DFT results

OFR2 run on cubic MgTlF3 (space group Pm-3m), Cd substituting for Tl (CdTl), site fraction 1/8 finished: net magnetic moment of the simulation cell (spin only) = 0.999 μB, maximum site-projected spin moment = 0.405 μB
DFT-HSE06 run on cubic Sr2TiCrO6 (space group Fm-3m), neutral interstitial Li atom (Li_i), simulation box of 40 atoms finished: net magnetic moment of the simulation cell (spin only) = 9 μB
PBEsol+U run on orthorhombic nickelous fluoride (space group Cmmm), Fe substituting for Ni (FeNi), site fraction 1/8 finished: net magnetic moment of the simulation cell (spin only) = 2 μB, maximum site-projected spin moment = 3.687 μB
r²SCAN+rVV10 run on X1-lanthanum monosilicate, Ca substituting for La (CaLa) (8-fold site), site fraction 1/8 finished: net magnetic moment of the simulation cell (spin only) = 1 μB, maximum site-projected spin moment = 0.642 μB
DFT-r2SCAN run on rhombohedral MgCd5Te6 (space group R3), neutral Cd vacancy (VCd) (site 3 of 3), simulation box of 24 atoms (remark: doubtful: the moment doesn't fit the electron count, so bands are partly filled on this k-mesh) finished: net magnetic moment of the simulation cell (spin only) = 1.482 μB, maximum site-projected spin moment = 0.220 μB
DFT-PBEsol run on GaVO4 (space group Pnc2), Si substituting for Ga, 12.5% Si finished: net magnetic moment of the simulation cell (spin only) = 1 μB, maximum site-projected spin moment = 0.137 μB
DFT-HSE06 run on CaPS3, Ge substituting for P (GeP) in a sheet, site fraction 1/6 finished: net magnetic moment of the simulation cell (spin only) = 1 μB
DFT-PBEsol run on chalcopyrite magnesium germanium diphosphide, Rh substituting for Ge (RhGe), site fraction 1/8 finished: net magnetic moment of the simulation cell (spin only) = 0.929 μB, maximum site-projected spin moment = 0.201 μB
DFT-r2SCAN run on orthorhombic calcium zirconium trioxide (space group Pnma), Ta substituting for Ca (TaCa), with 12.5% tantalum finished: net magnetic moment of the simulation cell (spin only) = 1 μB, maximum site-projected spin moment = 0.363 μB
PBEsol+SOC run on double perovskite MgLa2GeO6, W substituting for La (WLa), site fraction 1/6 finished: net magnetic moment of the simulation cell (spin only) = 2.92 μB, maximum site-projected spin moment = 2.036 μB, maximum absolute local orbital moment = 0.250 μB
vdW-DF-cx run on orthorhombic NbCl2BrI (space group Immm), neutral I vacancy (VI), simulation box of 30 atoms finished: net magnetic moment of the simulation cell (spin only) = 0.997 μB, maximum site-projected spin moment = 0.198 μB
r²SCAN+D3(BJ) run on rhombohedral ordered Cd0.5Zn1.5SnO4 (space group R-3m), neutral Zn antisite on the Sn site (ZnSn), simulation box of 28 atoms finished: net magnetic moment of the simulation cell (spin only) = 2 μB, maximum site-projected spin moment = 0.368 μB
TASK run on Cs5AgO2Te (space group P4/mmm), neutral Te-on-Ag antisite, 36-atom cell finished: net magnetic moment of the simulation cell (spin only) = 1.003 μB, maximum site-projected spin moment = 0.241 μB
DFT-PBEsol run on orthorhombic Y2Se2Te (space group Immm), P substituting for Te (PTe), site fraction 1/7 finished: net magnetic moment of the simulation cell (spin only) = 1 μB, maximum site-projected spin moment = 0.517 μB
r²SCAN50 run on Ga6N2P3As (space group P3m1), Te substituting for As, 1 in 4 (remark: doubtful) finished: net magnetic moment of the simulation cell (spin only) = 0.000 μB, maximum site-projected spin moment = 0.000 μB
DFT-r2SCAN run on Cs2SrCdCl6 (space group Fm-3m), neutral Sr vacancy, 40-atom cell finished: net magnetic moment of the simulation cell (spin only) = 2 μB, maximum site-projected spin moment = 0.188 μB
DFT-PBEsol run on rhombohedral Sr4HgSn2 (space group R-3m), Al substituting for Sn (AlSn), site fraction 1/8 (remark: doubtful) finished: net magnetic moment of the simulation cell (spin only) = 0.451 μB, maximum site-projected spin moment = 0.096 μB
N12 run on rhombohedral Ba3NiO4 (space group R-3c), Na substituting for Ba (NaBa), site fraction 1/12 finished: net magnetic moment of the simulation cell (spin only) = 8.998 μB, maximum site-projected spin moment = 1.335 μB
DFT-r2SCAN run on orthorhombic Li2MgBr4 (space group Cmmm), Bi substituting for Mg (BiMg), site fraction 1/8 finished: net magnetic moment of the simulation cell (spin only) = 1 μB
vdW-DF2 run on orthorhombic LaGaOSe2 (space group Pca21), Ge substituting for Ga (GeGa), site fraction 1/8 finished: net magnetic moment of the simulation cell (spin only) = 1.003 μB, maximum site-projected spin moment = 0.157 μB
DFT-PBEsol run on Ba2WO5 (space group Pnma), Ti substituting for W, 1 in 4 finished: net magnetic moment of the simulation cell (spin only) = 2 μB, maximum site-projected spin moment = 0.692 μB
DFT-r2SCAN run on zinc-blende magnesium selenide, Nb substituting for Mg (NbMg), site fraction 1/27 finished: net magnetic moment of the simulation cell (spin only) = 3 μB, maximum site-projected spin moment = 1.936 μB
DFT (LDA) run on tetragonal CsCuC2 (space group P42/mmc), P substituting for C (PC), site fraction 1/16 finished: net magnetic moment of the simulation cell (spin only) = 0.943 μB, maximum site-projected spin moment = 0.188 μB
DFT-HSE06 run on D022 VPd3 (space group I4/mmm), In substituting for Pd (In_Pd) (site 2 of 2), site fraction 1/24 (remark: doubtful) finished: net magnetic moment of the simulation cell (spin only) = 17.45 μB